Simulation summary

YSc2N3 (space group Cmcm) by r2SCAN → electron effective mass m* 0.23 m₀
ScAlPAs (space group Cc) by PBEsol → electron effective mass m* 2.07 m₀
HgZnS2 (space group P63mc), at 4.5 GPa by r2SCAN → electron effective mass m* 0.12 m₀
Ga2 O6 Zn3 (space group R3m), +4.5% shear strain between [11-20] and [1-100] by LDA → electron effective mass m* 0.16 m₀